intermetallic Zr4Mn3Fe3Ni2 [R-3m, rhombohedral]; r2SCAN (remark: the magnetic order is undecided); net magnetic moment μ 0.70 μB/atom
ordered Ta0.5Nb0.5C(10-12) slab [P63/mmc, hexagonal]; r2SCAN; work function φ 4.67 eV
lanthanum bismuth oxide LaBiO [P4/nmm, tetragonal], compare: mixture; LDA; LDA equilibrium volume 23.32 Å^3/atom; LDA-calculated formation enthalpy ΔH_f at 0 K -2.388 eV atom⁻¹
Cs6Sb2Se7(010) slab [P-1, triclinic]; r2SCAN+rVV10; semilocal IP 3.07 eV; EA (semi-local DFT) 1.55 eV
copper molybdate [P42/m, tetragonal]; r2SCAN+U; E_form -1.49 eV atom⁻¹; vs experiment: CuMoO4 (P-1): formation enthalpy -226.6 kcal/mol
indium(I) bromide [Cmcm, orthorhombic]; HSE06+D3; E_form -0.68 eV atom⁻¹; vs experiment: formation enthalpy -0.912 eV/atom (orthorhombic)
CsNa2Ba2H5Br2 [I4/mmm, tetragonal]; HSE06; computed smallest direct gap 4.36 eV
BaLa3Ga4 [P21/m]; r2SCAN+rVV10; volumetric mass density 5.96 g/cm³; energy above the convex hull of competing phases 41 meV atom⁻¹; cohesive energy per atom 3.99 eV atom⁻¹; N(E_F) 0.61 per eV per atom